DFT results

Task: estimate the r2SCAN + T-matrix and Boltzmann transport result for arsenic at the nitrogen position in beta-Si$_{3}$N$_{4}$ (6h N site, -2 charge state, off-site relaxed As, carrier–phonon scattering neglected, defect density 1×10²⁰ /cm³, isotropic average) (remark: this method missed its lab check on dopants that give free carriers; the defect's scattering is probably a little low; may not be converged in the phonon mesh; this method makes the pure crystal's conductivity far too high).
Answer: lattice thermal conductivity at 300 K (with only the defect's force-constant change) 88.8 W/(m K)

Q: What does PBEsol (partly with r2SCAN force constants) + T-matrix and Boltzmann transport give for hydrogen at the carbon position in 4H-SiC (polytype 4H, site C(k), defect charge -1, H off-site after relaxation, free-carrier scattering excluded, 1E20 defects/cm3) (remark: the same calculation in r2SCAN missed its lab check on dopants that give free carriers; the defect's scattering is probably a little low; from a small supercell, whose images affect the defect strongly; rough, as a distortion around the defect is nearly unstable)?
A: The lattice thermal conductivity at 300 K (perpendicular to c) is 101 W/(m K) and the lattice thermal conductivity at 300 K (along c) is 100 W/(m K).